Calculated properties

r2SCAN run on tetragonal MoB finished: density of states within about 0.2 eV of the Fermi energy = 0.320 states/eV per atom